Computed values

According to DFT-r2SCAN, Y5La3S8 in R-3m has a cell length a of 7.975 Å and a unit-cell parameter c of 19.80 Å.

According to DFT-r2SCAN, Sr substituting for Ba (site 2 of 2) in Ba2MnO3 in C2/c (1 in 8) (remark: not the ground state) has a cell length a of 5.864 Å, a b-axis length of 11.46 Å, a unit-cell parameter c of 12.61 Å, a mean dopant–neighbour distance over the 6 closest atoms of 2.658 Å and a ΔV_atom/V_atom of -1.486 %.

At the HSE06+D3 level, MgTe in R-3m shows a cell length a of 4.614 Å, a unit-cell parameter c of 21.43 Å, a mass per unit volume of 3.830 g/cm^3, an average nearest-neighbor distance of 2.777 Å and an average layer-to-layer distance of 7.142 Å. As measured, MgTe (wurtzite, P63mc) has a density of 3.85 g/cm³.

At the DFT-r2SCAN level, hcp Cd in P63/mmc shows a cell length a of 2.984 Å and a unit-cell parameter c of 5.728 Å. In the lab, Cd (P63/mmc) shows a = 2.98 Å.

At the DFT-r2SCAN level, ThNiAl in P-62m shows a cell length a of 7.017 Å, a unit-cell parameter c of 4.075 Å, a mass per unit volume of 9.109 g/cm^3, an average nearest-neighbor distance of 2.744 Å and a minimum interatomic distance of 2.588 Å. When it is measured, a = 7.08 Å (Fe2P type, along a).

At the r2SCAN+rVV10 level, N substituting for Se (site 1 of 4) in W2CrSe4Te2 in P3m1 (1 in 16) shows a cell length a of 3.359 Å, a unit-cell parameter c of 20.92 Å and a mean dopant–neighbour distance over the 3 closest atoms of 2.006 Å.

At the DFT-r2SCAN level, Sn4Ge3Si5 in P3m1 shows a cell length a of 4.151 Å and a unit-cell parameter c of 20.47 Å.

At the DFT-r2SCAN level, PbO2 in Pnma shows a cell length a of 8.087 Å, a b-axis length of 3.511 Å and a unit-cell parameter c of 5.633 Å.

At the DFT-HSE06 level, an Au substitutional on Zr in t-ZrO2 (1 in 16) shows a cell length a of 3.612 Å, a unit-cell parameter c of 5.247 Å, a mean dopant–neighbour distance over the 4 closest atoms of 1.990 Å and a ΔV_atom/V_atom of 2.124 %.

According to DFT-PBEsol, a Lu substitutional on La in RuLa2BaO6 in R-3 (1 in 8) has a cell length a of 6.206 Å, a unit-cell parameter c of 13.79 Å, a mean dopant–neighbour distance over the 6 closest atoms of 2.253 Å and a ΔV_atom/V_atom of -1.396 %.

At the DFT-r2SCAN level, Zn substituting for Au (next to 5 Au and 6 Cu) in Au6Cu5 in Immm (1 in 18) shows a cell length a of 4.012 Å, a b-axis length of 6.983 Å, a unit-cell parameter c of 11.94 Å, a mean dopant–neighbour distance over the 11 closest atoms of 2.736 Å and a ΔV_atom/V_atom of -0.735 %.

At the DFT-PBEsol level, Al2NiCo3Ir2 in Pmmm shows a cell length a of 3.655 Å, a b-axis length of 3.668 Å, a unit-cell parameter c of 7.197 Å, a mass per unit volume of 11.60 g/cm^3, an average nearest-neighbor distance of 2.562 Å and an average distance between Ni and its 12 nearest neighbours of 2.577 Å.

At the DFT-r2SCAN level, CoZr2Si in Pmc21 shows a cell length a of 3.780 Å, a b-axis length of 5.331 Å, a unit-cell parameter c of 6.842 Å, a mass per unit volume of 6.490 g/cm^3, an average nearest-neighbor distance of 2.549 Å and a minimum interatomic distance of 2.430 Å.

According to DFT-HSE06, ordered CdSe0.4Te0.6 in Imm2 has a cell length a of 4.526 Å, a b-axis length of 22.62 Å and a unit-cell parameter c of 6.383 Å.

According to DFT-r2SCAN, ordered RhIn0.2Al0.8 in P4/mmm has a cell length a of 2.968 Å and a unit-cell parameter c of 15.75 Å.

At the DFT-r2SCAN level, an In substitutional on Ge in alpha-cristobalite GeO2 (1 in 8) shows a cell length a of 5.102 Å, a unit-cell parameter c of 6.929 Å, a mean dopant–neighbour distance over the 4 closest atoms of 2.041 Å and a ΔV_atom/V_atom of 1.872 %.